DFT results

Crystal & Case & Functional & Remark & Result \\
\hline
perovskite-type SrTiO3 in which calcium replaces 4 of the strontium atoms in 8 formula units & one quasi-random cell, (110) film at 0% biaxial strain, space group Pm & r2SCAN+rVV10 & not checked against measurements; for one orientation of the dopants & VBM O fraction 0.98; normalized projection of the CBM onto Ti atoms 0.94 \\
BO adsorbed on the (110) facet of Al3Ti with Al as the terminating layer & - & optB88-vdW//rev-vdW-DF2 & the same calculation in rev-vdW-DF2 missed its lab check & reaction energy to form it from the gases BH3, H2O and H2 -1.94 eV \\
W (110), bare & MoF6 adsorbed on a full inhibitor layer of acetylacetone (enol) (bound by Hacac → C5H7O2* + ½ H2; 2.7 per nm²), less one molecule per cell,, 1.48 nm² of surface per supercell & r2SCAN+rVV10 & not checked against measurements & adsorption energy of the intact molecule, negative when bound -3.96 eV \\
SiCl2 on Ru(0001) with every fcc hollow filled by H & adsorbed without dissociation, 0.99/nm² & r2SCAN+rVV10 & not checked against measurements; a lower site may have been missed; a bond of the surface opens & Ead (negative values indicate attraction to the surface) -2.46 eV \\